Computed values

With optB88-vdW, we obtain for TaIr4Al5 (P4/mmm) a density of states within about 0.2 eV of the Fermi energy of 0.251 states/eV per atom.
Calculations on FeCo4 (R-3m) (using the IrCo4 cell parameters) with HSE yield a density of states within about 0.2 eV of the Fermi energy of 0.433 states/eV per atom, a spin polarization near EF of -50.11 % and a largest single-site spin moment (m_max) of 3.371 μB.
Calculations on HfZrSe3Te (P3m1) with N12-SX yield a density of states within about 0.2 eV of the Fermi energy of 0.096 states/eV per atom.
Calculations on CaAlIn (I4/mmm) with r²SCAN yield a density of states within about 0.2 eV of the Fermi energy of 0.464 states/eV per atom, a free-carrier plasma energy averaged over all directions of 4.767 eV, an intraband plasma frequency ωp (E ∥ ab) of 5.208 eV, a c-axis Drude plasma frequency of 3.731 eV, a ρ0λ averaged over transport directions of 16.34 10⁻¹⁶ Ω m² and a ρλ figure of merit for basal-plane transport of 13.96 10⁻¹⁶ Ω m².
Calculations on TiIr7 (Fm-3m) (+2% biaxial strain in the (001) plane) with r²SCAN yield a density of states within about 0.2 eV of the Fermi energy of 0.609 states/eV per atom, an E_strained − E_unstrained of 20.68 meV per atom and a mean biaxial stress (tension positive) of 11.25 GPa.
With PBEsol+SOC, we obtain for LuMo5 (P4/mmm) (+1% uniaxial strain parallel to [100]) a density of states within about 0.2 eV of the Fermi energy of 0.773 states/eV per atom.
Calculations on ScPd5Sb (P4/mmm) with AM05 yield a density of states within about 0.2 eV of the Fermi energy of 0.208 states/eV per atom.
With rev-vdW-DF2, we obtain for Pt3TeSe5 (R3) a density of states within about 0.2 eV of the Fermi energy of 0.267 states/eV per atom.
Calculations on TaMoIr2 (Cmmm) with HSE yield a density of states within about 0.2 eV of the Fermi energy of 0.538 states/eV per atom and an average band velocity magnitude at EF of 7.048 10⁵ m/s.
With GGA-PBEsol, we obtain for CdGaBiSe (R3m) a density of states within about 0.2 eV of the Fermi energy of 0.036 states/eV per atom.
Calculations on Ba2ZnGe (Amm2) (using the Ba2SnGe cell parameters) with LDA yield a density of states within about 0.2 eV of the Fermi energy of 0.924 states/eV per atom and an average band velocity magnitude at EF of 2.071 10⁵ m/s.
With r²SCAN+SOC, we obtain for MnAl (Pm-3m) a density of states within about 0.2 eV of the Fermi energy of 0.523 states/eV per atom, a largest single-site spin moment (m_max) of 3.368 μB and a maximum absolute m_orb over all atomic sites of 0.011 μB. In experiments on MnAl (τ, P4/mmm), the ordered moment is 1.94 μB (for Mn).